Calculated properties

Zr_Hf (site 1 of 2) in Hf4C2AsTe (P-6m2) (site fraction 1/16) was studied in r2SCAN+SOC, where its DOS within ~0.4 eV of EF equals 0.296 states/eV per atom.
Sr2Cu3O5 (Cmmm) was studied in DFT-HSE06, where its DOS within ~0.4 eV of EF equals 0.211 states/eV per atom.